Crystal & Space group & Case & Method & Specific surface energy [J/m²] \\
\hline
(1 0 0)-oriented PtNi$_{3}$Al$_{4}$ surface & I4/mmm, #139 & 4.1 Å thick layer & PET-OMat-S (machine-learned potential) & 1.46 \\